Simulation summary

With r²SCAN+rVV10 with HSE06 band edges, we obtain for the γ-Li$_{3}$PO$_{4}$ (110)/orthorhombic MgSiN$_{2}$ (120) heterojunction, fit 2 a valence-band offset (Li$_{3}$PO$_{4}$ minus MgSiN$_{2}$) of -2.17 eV and a conduction-band offset (Li$_{3}$PO$_{4}$ minus MgSiN$_{2}$) of 0.209 eV.

Calculations on the cubic CdF$_{2}$ (110)/cubic Cu$_{3}$NbSe$_{4}$ (110) heterojunction with r²SCAN+rVV10 with HSE06 band edges yield a valence-band offset (CdF$_{2}$ minus Cu$_{3}$NbSe$_{4}$) of -4.05 eV and a conduction-band offset (CdF$_{2}$ minus Cu$_{3}$NbSe$_{4}$) of -0.971 eV.

With r²SCAN+rVV10 with HSE06 band edges, we obtain for the cubic CaSe (100)/trigonal CaMg$_{2}$As$_{2}$ (10-11) heterojunction a valence-band offset (CaSe minus CaMg$_{2}$As$_{2}$) of -1.17 eV and a conduction-band offset (CaSe minus CaMg$_{2}$As$_{2}$) of -0.162 eV.

Calculations on the hexagonal ZnO (11-20)/cubic Si (110) heterojunction, fit 4 with r²SCAN+rVV10 with HSE06 band edges yield a valence-band offset (ZnO minus Si) of -2.30 eV and a conduction-band offset (ZnO minus Si) of -0.890 eV. Measurements on the interface of ZnO with Si find a valence band offset of 3.37 eV (Si's edge is the higher, film, B-doped hydrogenated microcrystalline Si on Al-doped ZnO, corrected for band bending, hard X-ray photoelectron spectroscopy).

With r²SCAN+rVV10 with HSE06 band edges, we obtain for the trigonal Mg$_{3}$Sb$_{2}$ (0001)/orthorhombic MoO$_{3}$ (100) heterojunction a valence-band offset (Mg$_{3}$Sb$_{2}$ minus MoO$_{3}$) of 3.20 eV and a conduction-band offset (Mg$_{3}$Sb$_{2}$ minus MoO$_{3}$) of 0.515 eV.

With r²SCAN+rVV10 with HSE06 band edges, we obtain for Fd-3m Mg2GeO4(110) on F-43m SiGe(110) a valence-band offset (Mg$_{2}$GeO$_{4}$ minus SiGe) of -3.42 eV and a conduction-band offset (Mg$_{2}$GeO$_{4}$ minus SiGe) of 0.822 eV.

Calculations on the tetragonal AgTcO$_{4}$ (101)/monoclinic In$_{2}$Ge$_{2}$O$_{7}$ (010) heterojunction with r²SCAN+rVV10 with HSE06 band edges yield a valence-band offset (AgTcO$_{4}$ minus In$_{2}$Ge$_{2}$O$_{7}$) of 0.743 eV and a conduction-band offset (AgTcO$_{4}$ minus In$_{2}$Ge$_{2}$O$_{7}$) of -0.618 eV.

Calculations on the tetragonal ZnSnP$_{2}$ (110)/cubic Si (110) heterojunction with r²SCAN+rVV10 with HSE06 band edges yield a valence-band offset (ZnSnP$_{2}$ minus Si) of -0.203 eV and a conduction-band offset (ZnSnP$_{2}$ minus Si) of 0.398 eV.

Calculations on the cubic SrF$_{2}$ (111)/γ-Ca$_{2}$GeO$_{4}$ (101) heterojunction with r²SCAN+rVV10 with HSE06 band edges yield a valence-band offset (SrF$_{2}$ minus Ca$_{2}$GeO$_{4}$) of -2.68 eV and a conduction-band offset (SrF$_{2}$ minus Ca$_{2}$GeO$_{4}$) of 0.942 eV.

Calculations on the B1 LiF (100)/cubic CdSe (110) heterojunction, fit 2 with r²SCAN+rVV10 with HSE06 band edges yield a valence-band offset (LiF minus CdSe) of -3.84 eV and a conduction-band offset (LiF minus CdSe) of 6.62 eV.

With r²SCAN+rVV10 with HSE06 band edges, we obtain for Fm-3m MgS(100) on R-3m Sr3P2O8(01-12) a valence-band offset (MgS minus Sr$_{3}$P$_{2}$O$_{8}$) of 2.75 eV and a conduction-band offset (MgS minus Sr$_{3}$P$_{2}$O$_{8}$) of -0.950 eV.

Calculations on Fm-3m LiCl(100) on Fm-3m LiF(100) with r²SCAN+rVV10 with HSE06 band edges yield a valence-band offset (LiCl minus LiF) of 2.41 eV and a conduction-band offset (LiCl minus LiF) of -1.55 eV.

With r²SCAN+rVV10 with HSE06 band edges, we obtain for the cubic NaBr (100)/monoclinic NdSe$_{2}$ (100) heterojunction (remark: 4f levels left out) a valence-band offset (NaBr minus NdSe$_{2}$) of -2.88 eV and a conduction-band offset (NaBr minus NdSe$_{2}$) of 2.01 eV.

Calculations on the trigonal AlPO$_{4}$ (10-10)/hexagonal AlN (11-20) heterojunction with r²SCAN+rVV10 with HSE06 band edges yield a valence-band offset (AlPO$_{4}$ minus AlN) of -2.70 eV and a conduction-band offset (AlPO$_{4}$ minus AlN) of -0.507 eV.

With r²SCAN+rVV10 with HSE06 band edges, we obtain for the cubic NaF (100)/orthorhombic CdP$_{2}$ (010) heterojunction a valence-band offset (NaF minus CdP$_{2}$) of -5.04 eV and a conduction-band offset (NaF minus CdP$_{2}$) of 1.68 eV.

With r²SCAN+rVV10 with HSE06 band edges, we obtain for the monoclinic TaON (100)/triclinic HfZrO$_{4}$ (001) [baddeleyite (001)] heterojunction a valence-band offset (TaON minus HfZrO$_{4}$) of 1.33 eV and a conduction-band offset (TaON minus HfZrO$_{4}$) of -0.959 eV.

With r²SCAN+rVV10 with HSE06 band edges, we obtain for the trigonal Mg$_{3}$Sb$_{2}$ (10-11)/orthorhombic PbBr$_{2}$ (001) heterojunction a valence-band offset (Mg$_{3}$Sb$_{2}$ minus PbBr$_{2}$) of 3.13 eV and a conduction-band offset (Mg$_{3}$Sb$_{2}$ minus PbBr$_{2}$) of 0.138 eV.

With r²SCAN+rVV10 with HSE06 band edges, we obtain for the tetragonal ZnSiAs$_{2}$ (100)/tetragonal K$_{2}$HgO$_{2}$ (001) heterojunction a valence-band offset (ZnSiAs$_{2}$ minus K$_{2}$HgO$_{2}$) of -0.563 eV and a conduction-band offset (ZnSiAs$_{2}$ minus K$_{2}$HgO$_{2}$) of -2.16 eV.

Calculations on the orthorhombic Sr$_{2}$Ta$_{2}$O$_{7}$ (010)/hexagonal CuAlO$_{2}$ (10-10) heterojunction with r²SCAN+rVV10 with HSE06 band edges yield a valence-band offset (Sr$_{2}$Ta$_{2}$O$_{7}$ minus CuAlO$_{2}$) of -3.10 eV and a conduction-band offset (Sr$_{2}$Ta$_{2}$O$_{7}$ minus CuAlO$_{2}$) of -2.24 eV.

With r²SCAN+rVV10 with HSE06 band edges, we obtain for P63mc CdSe(11-20) on Pnna GeAsSe(001) a valence-band offset (CdSe minus GeAsSe) of -0.0266 eV and a conduction-band offset (CdSe minus GeAsSe) of -0.847 eV.

Calculations on the tetragonal CaMoO$_{4}$ (001)/t-ZrO$_{2}$ (100) heterojunction, fit 2 with r²SCAN+rVV10 with HSE06 band edges yield a valence-band offset (CaMoO$_{4}$ minus ZrO$_{2}$) of -0.721 eV and a conduction-band offset (CaMoO$_{4}$ minus ZrO$_{2}$) of -1.59 eV.

Calculations on the orthorhombic MgTi$_{2}$O$_{5}$ (001)/monoclinic V$_{2}$O$_{5}$ (001) heterojunction with r²SCAN+rVV10 with HSE06 band edges yield a valence-band offset (MgTi$_{2}$O$_{5}$ minus V$_{2}$O$_{5}$) of 1.96 eV and a conduction-band offset (MgTi$_{2}$O$_{5}$ minus V$_{2}$O$_{5}$) of 3.58 eV.

Calculations on the anti-K2NiF4-type Ca$_{4}$P$_{2}$O (101)/InSe (0001) [P6$_{3}$/mmc] heterojunction with r²SCAN+rVV10 with HSE06 band edges yield a valence-band offset (Ca$_{4}$P$_{2}$O minus InSe) of 0.462 eV and a conduction-band offset (Ca$_{4}$P$_{2}$O minus InSe) of 1.38 eV.

With r²SCAN+rVV10 with HSE06 band edges, we obtain for Fm-3m BaO(100) on Fm-3m TbN(100) (remark: 4f levels left out) a valence-band offset (BaO minus TbN) of -1.42 eV and a conduction-band offset (BaO minus TbN) of 1.08 eV.

Calculations on the tetragonal InGaAs$_{2}$ (100) [zincblende (110)]/monoclinic Ba$_{2}$ZnO$_{3}$ (010) heterojunction with r²SCAN+rVV10 with HSE06 band edges yield a valence-band offset (InGaAs$_{2}$ minus Ba$_{2}$ZnO$_{3}$) of 0.809 eV and a conduction-band offset (InGaAs$_{2}$ minus Ba$_{2}$ZnO$_{3}$) of -3.10 eV.

Calculations on the orthorhombic La$_{2}$TiO$_{5}$ (001)/SiC (110) [F-43m] heterojunction with r²SCAN+rVV10 with HSE06 band edges yield a valence-band offset (La$_{2}$TiO$_{5}$ minus SiC) of -2.12 eV and a conduction-band offset (La$_{2}$TiO$_{5}$ minus SiC) of 0.753 eV.

With r²SCAN+rVV10 with HSE06 band edges, we obtain for the B1 LiF (100)/cubic LiBr (100) heterojunction a valence-band offset (LiF minus LiBr) of -3.86 eV and a conduction-band offset (LiF minus LiBr) of 1.85 eV.

Calculations on the tetragonal SnO$_{2}$ (110)/tetragonal MnF$_{2}$ (110) heterojunction with r²SCAN+rVV10 with HSE06 band edges yield a valence-band offset (SnO$_{2}$ minus MnF$_{2}$) of -0.859 eV and a conduction-band offset (SnO$_{2}$ minus MnF$_{2}$) of -2.82 eV.

Calculations on Pnma Sb2Se3(100) on F-43m CdS(110) with r²SCAN+rVV10 with HSE06 band edges yield a valence-band offset (Sb$_{2}$Se$_{3}$ minus CdS) of 0.595 eV and a conduction-band offset (Sb$_{2}$Se$_{3}$ minus CdS) of -0.174 eV. Experimentally, the interface of CdS with Sb2Se3 has a conduction band offset of 0.01 eV (Sb2Se3's edge is the higher, film, from valence band offset and separately derived band gaps, HAXPES Kraut method).

With r²SCAN+rVV10 with HSE06 band edges, we obtain for the t-HfO$_{2}$ (001)/orthorhombic GeAsSe (001) heterojunction a valence-band offset (HfO$_{2}$ minus GeAsSe) of -2.21 eV and a conduction-band offset (HfO$_{2}$ minus GeAsSe) of 1.82 eV.

With r²SCAN+rVV10 with HSE06 band edges, we obtain for the tetragonal InGaAs$_{2}$ (100) [zincblende (110)]/orthorhombic ScAlN$_{2}$ (010) [wurtzite (10-10)] heterojunction a valence-band offset (InGaAs$_{2}$ minus ScAlN$_{2}$) of 1.77 eV and a conduction-band offset (InGaAs$_{2}$ minus ScAlN$_{2}$) of -1.88 eV.

Calculations on the B1 LiF (100)/cubic SrO (100) heterojunction with r²SCAN+rVV10 with HSE06 band edges yield a valence-band offset (LiF minus SrO) of -3.61 eV and a conduction-band offset (LiF minus SrO) of 3.46 eV.